Calculated properties

| Crystal | Space group | Method | Result |
|---|---|---|---|
| MnCuLaSe₃ | P2₁/m, monoclinic | r2SCAN meta-GGA | first-order pressure coefficient of the electronic gap -0.6 meV/GPa; computed bandgap volume deformation potential αV 0.03 eV; computed direct-gap volume deformation potential aV -0.33 eV; d ln μ/d ln V of the magnetic moment μ 0.12; bulk modulus B 56.9 GPa |
| Al₄FeO₇ | Cmcm, orthorhombic | r²SCAN+U | first-order pressure coefficient of the electronic gap -5.2 meV/GPa; computed bandgap volume deformation potential αV 0.70 eV; computed direct-gap volume deformation potential aV 0.49 eV; d ln μ/d ln V of the magnetic moment μ 0.02; bulk modulus B 136 GPa |
| beta-NaOH·4H₂O | - | r²SCAN+rVV10 | first-order pressure coefficient of the electronic gap 193 meV/GPa; computed bandgap volume deformation potential αV -3.23 eV; computed direct-gap volume deformation potential aV -3.14 eV; bulk modulus B 16.7 GPa |
| C16H8Cl2N6NiO4 | P-1 | r²SCAN+rVV10 | first-order pressure coefficient of the electronic gap -122 meV/GPa; computed bandgap volume deformation potential αV 2.68 eV; computed direct-gap volume deformation potential aV 2.45 eV; d ln μ/d ln V of the magnetic moment μ -0.01; bulk modulus B 22.0 GPa |
| PaNS | P4/nmm, tetragonal | r2SCAN meta-GGA | first-order pressure coefficient of the electronic gap -24.7 meV/GPa; computed bandgap volume deformation potential αV 3.81 eV; computed direct-gap volume deformation potential aV 3.81 eV; bulk modulus B 154 GPa |
| FeIn2SbO7 | Imma | r²SCAN+U | first-order pressure coefficient of the electronic gap 8.4 meV/GPa; computed bandgap volume deformation potential αV -1.57 eV; computed direct-gap volume deformation potential aV -2.60 eV; d ln μ/d ln V of the magnetic moment μ 0.12; bulk modulus B 188 GPa |
| SrGa2(SeO3)4 | P-1 | r2SCAN meta-GGA | first-order pressure coefficient of the electronic gap -18.3 meV/GPa; computed bandgap volume deformation potential αV 1.07 eV; computed direct-gap volume deformation potential aV 1.00 eV; bulk modulus B 58.7 GPa |
| MgCaBaTe₃ | Cmcm, orthorhombic | r²SCAN+rVV10 | first-order pressure coefficient of the electronic gap -78.8 meV/GPa; computed bandgap volume deformation potential αV 2.30 eV; computed direct-gap volume deformation potential aV 1.89 eV; bulk modulus B 29.2 GPa |
| Sr₅N₂S₂ | C2/m, monoclinic | r²SCAN+rVV10 | first-order pressure coefficient of the electronic gap 26.7 meV/GPa; computed bandgap volume deformation potential αV -1.40 eV; computed direct-gap volume deformation potential aV -1.99 eV; bulk modulus B 52.6 GPa |
| CuAsO₄ | C2/m, monoclinic | r²SCAN+rVV10 | first-order pressure coefficient of the electronic gap -72.9 meV/GPa; computed bandgap volume deformation potential αV 1.71 eV; computed direct-gap volume deformation potential aV 2.29 eV; bulk modulus B 23.4 GPa |
| barium metagermanate | P-1, triclinic | r2SCAN meta-GGA | first-order pressure coefficient of the electronic gap 32.2 meV/GPa; computed bandgap volume deformation potential αV -1.53 eV; computed direct-gap volume deformation potential aV -1.06 eV; bulk modulus B 47.6 GPa |
| SnZnRbCs | P2₁/m, monoclinic | r2SCAN meta-GGA | first-order pressure coefficient of the electronic gap -99.2 meV/GPa; computed bandgap volume deformation potential αV 1.33 eV; computed direct-gap volume deformation potential aV 1.36 eV; bulk modulus B 13.4 GPa |
| Cr₅InSe₈ | C2/m, monoclinic | r2SCAN meta-GGA | first-order pressure coefficient of the electronic gap -61.5 meV/GPa; computed bandgap volume deformation potential αV 3.10 eV; computed direct-gap volume deformation potential aV 0.98 eV; d ln μ/d ln V of the magnetic moment μ 0.38; bulk modulus B 50.5 GPa |
| Ca4EuO(BO3)3 | Cm | r2SCAN meta-GGA | first-order pressure coefficient of the electronic gap 6.2 meV/GPa; computed bandgap volume deformation potential αV -0.65 eV; computed direct-gap volume deformation potential aV -1.05 eV; d ln μ/d ln V of the magnetic moment μ 0.12; bulk modulus B 105 GPa |
| KGa3 | I-4m2 | r2SCAN meta-GGA | first-order pressure coefficient of the electronic gap -26.4 meV/GPa; computed bandgap volume deformation potential αV 1.04 eV; computed direct-gap volume deformation potential aV 0.83 eV; bulk modulus B 39.3 GPa |
| NbThN₃ | Cmcm, orthorhombic | r2SCAN meta-GGA | first-order pressure coefficient of the electronic gap -8.0 meV/GPa; computed bandgap volume deformation potential αV 1.36 eV; computed direct-gap volume deformation potential aV 1.40 eV; bulk modulus B 170 GPa |
| calcium copper selenite | C2/c, monoclinic | r2SCAN meta-GGA | first-order pressure coefficient of the electronic gap 2.5 meV/GPa; computed bandgap volume deformation potential αV -0.13 eV; computed direct-gap volume deformation potential aV -0.14 eV; d ln μ/d ln V of the magnetic moment μ -0.03; bulk modulus B 53.2 GPa |
| Sn₄Sr₄O₁₁ | Pm, monoclinic | r2SCAN meta-GGA | first-order pressure coefficient of the electronic gap 63.2 meV/GPa; computed bandgap volume deformation potential αV -8.22 eV; computed direct-gap volume deformation potential aV -7.31 eV; bulk modulus B 130 GPa |
| RbCsSiTe₃ | C2/m, monoclinic | r²SCAN+rVV10 | first-order pressure coefficient of the electronic gap -40.1 meV/GPa; computed bandgap volume deformation potential αV 0.49 eV; computed direct-gap volume deformation potential aV 0.23 eV; bulk modulus B 12.3 GPa |
| RuMgSbO₆ | P4₂nm, tetragonal | r2SCAN meta-GGA | first-order pressure coefficient of the electronic gap -7.0 meV/GPa; computed bandgap volume deformation potential αV 1.33 eV; computed direct-gap volume deformation potential aV 1.19 eV; d ln μ/d ln V of the magnetic moment μ 0.12; bulk modulus B 189 GPa |
| MnMg₆N₅ | P6₃/mcm, hexagonal | r2SCAN meta-GGA | first-order pressure coefficient of the electronic gap -23.9 meV/GPa; computed bandgap volume deformation potential αV 2.63 eV; d ln μ/d ln V of the magnetic moment μ 0.29; bulk modulus B 110 GPa |
| C₁₄H₁₂InN₅O₈ | Aea2, orthorhombic | r²SCAN+rVV10 | first-order pressure coefficient of the electronic gap -14.1 meV/GPa; computed bandgap volume deformation potential αV 0.24 eV; computed direct-gap volume deformation potential aV 0.00 eV; bulk modulus B 17.1 GPa |
| RePCl₉ | P-1, triclinic | r²SCAN+rVV10 | first-order pressure coefficient of the electronic gap -49.2 meV/GPa; computed bandgap volume deformation potential αV 0.72 eV; computed direct-gap volume deformation potential aV 0.67 eV; d ln μ/d ln V of the magnetic moment μ 0.05; bulk modulus B 14.5 GPa |
| KBiSO₄Cl₂ | P2₁2₁2₁, orthorhombic | r2SCAN meta-GGA | first-order pressure coefficient of the electronic gap -82.0 meV/GPa; computed bandgap volume deformation potential αV 1.79 eV; computed direct-gap volume deformation potential aV 1.46 eV; bulk modulus B 21.8 GPa |